Calculated properties

Hg3Rb2Te2 in C2/m
functional: r²SCAN+rVV10
hole band mass in a direction inclined at 5° to [100]: 0.62 m_e
b-axis hole mass mh,b: 2.3 m_e
effective hole mass along a direction tilted 5° from the normal to the a–b plane: 6.8 m_e

Li3GaF6 in Pna21
functional: r2SCAN
b-axis hole mass mh,b: 5.8 m_e
mh* (∥ a): 20 m_e
effective hole mass along the crystallographic c axis: 21 m_e

MnGeOSe in P4/nmm
functional: r²SCAN+rVV10
in-plane (ab) hole effective mass: 0.21 m_e

Cu2SrS2 in I4/mmm
functional: r2SCAN
in-plane (ab) hole effective mass: 3.2 m_e
effective hole mass along the crystallographic c axis: 1.5 m_e

TiNiF6 in R-3
functional: r²SCAN+U
in-plane (ab) hole effective mass: 18 m_e
effective hole mass along the crystallographic c axis: 10 m_e

CdTl2Br4 in Pbam
functional: r²SCAN+rVV10
effective hole mass along the crystallographic c axis: 0.87 m_e
mh* (∥ a): 2.5 m_e
b-axis hole mass mh,b: 3.6 m_e

MoZrO5 in C2/c
functional: r2SCAN
effective hole mass along the crystallographic c axis: 0.23 m_e

In2Mo2O7(SeO3)2·H2O in C2/c
functional: r2SCAN
hole band mass in a direction inclined at 19° to [100]: 7.7 m_e
b-axis hole mass mh,b: 8.3 m_e
effective hole mass along a direction tilted 19° from the normal to the a–b plane: 9.5 m_e